Computed values

[r2SCAN+rVV10] Sn_3 on clean TiC(100), lowest flat-lying form: shortest Sn-Sn bond length in the cluster = 2.98 Å, shortest distance to a surface C atom = 2.22 Å, cluster net charge from Bader analysis = 0.66 e, total Hirshfeld spin moment of the cluster = 0.0 μB, adhesion energy relative to the free cluster frozen in its supported geometry (positive = bound) = 6.35 eV